{"formula": "Ca4MgF10", "sg": "No. 87", "xc": "r²SCAN", "hole effective mass in the ab plane [m0]": 2.6, "m*h,∥c [m0]": 2.1}
{"formula": "dhcp Gd", "sg": "P63/mmc", "xc": "r²SCAN", "ωp [eV]": 2.54, "Fermi velocity vF (rms) [×10⁵ m/s]": 3.74, "product of electrical resistivity ρ and carrier mean free path λ [×10⁻¹⁶ Ω m²]": 28.9, "plasma frequency along the direction where it is lowest [eV]": 0.56, "maximum plasma frequency [eV]": 3.09, "electrical resistivity times electron mean free path (ρ·λ) for transport along the best axis [×10⁻¹⁶ Ω m²]": 19.7}
{"formula": "VRh3", "sg": "Pm-3m", "xc": "r²SCAN", "first-neighbor distance r(V–Rh) [Å]": 2.67}
{"formula": "TlSmGeBr6", "sg": "P312", "xc": "r2SCAN+rVV10", "remark": "4f levels left out", "energy above hull (E_hull) [meV per atom]": 50, "density [g/cc]": 4.75, "ΔHf (incl. SOC) [eV per atom]": -1.310}
{"formula": "CsZnGaBr4", "sg": "No. 11", "xc": "r2SCAN+rVV10", "me* (DOS) [m0]": 2.0, "electron effective density of states (Nc) at room temperature [per cm³]": 7e+19, "energy distance from the lowest conduction band to the next [eV]": 0.01, "hole effective mass [m0]": 1.2, "hole DOS mass mdh [m0]": 1.9, "effective DOS Nv (T = 300 K) [per cm³]": 6.7e+19}
{"formula": "PtAlTe4", "sg": "No. 12", "xc": "r2SCAN+rVV10", "G [GPa]": 19.8, "elastic modulus (E) [GPa]": 52.4, "Poisson's ratio": 0.33, "density [g/cc]": 7.75, "B [GPa]": 45.5, "universal anisotropy index A^U": 4.5}
{"formula": "YHfRu2", "sg": "No. 225", "xc": "r²SCAN", "real relative permittivity (n² − k²) at 633 nm": 0.83, "absorptive part ε2 of the complex permittivity for 633 nm light": 17}
{"formula": "Sc3AgN", "sg": "No. 127", "xc": "r²SCAN", "lightness (L*)": 72, "CIELAB a*": -6, "CIELAB b* (+ yellow, − blue)": 4, "CIELAB chroma C*": 7}
{"formula": "CsBiS2", "sg": "No. 166", "xc": "r2SCAN shifted to the HSE06 gap+SOC", "computed energy difference ΔE (absorption onset minus band gap) [eV]": 0.50, "direct optical absorption onset E_onset at 10 μm⁻¹ [eV]": 2.28, "absorption coefficient at 589 nm from direct transitions [per μm]": 3.5, "limiting efficiency of a 0.5-micrometre-thick solar cell based on the direct absorption spectrum [%]": 17.1}
{"formula": "Ca2MgGe2", "sg": "No. 127", "xc": "r²SCAN", "average atomic basin volume of calcium from Bader analysis [Å3]": 15.0, "average atomic basin volume of magnesium from Bader analysis [Å3]": 13.4, "average atomic basin volume of germanium from Bader analysis [Å3]": 38.4}
{"formula": "NaMgBr2Cl", "sg": "No. 63", "xc": "r²SCAN", "electron effective mass along the a axis [m0]": 0.28, "b-axis electron effective mass [m0]": 0.35, "electron effective mass along the c axis [m0]": 0.36}
{"formula": "dysprosium chromate(V)", "sg": "No. 98", "xc": "r2SCAN+U", "hole effective mass in the ab plane [m0]": 9.8, "m*h,∥c [m0]": 3.0}